crystal  system  functional  remark  average Nb polar off-centering along a [Å]  mean polar displacement Δ_Nb along b [Å]  mean polar off-centring of niobium along the c axis [Å]
KNbO3 perovskite  P4mm phase, (001) film, biaxial strain of -1%, a ≤ b in pseudocubic notation  LDA  not checked against measurements; functionals give different space groups  0.000  0.000  0.143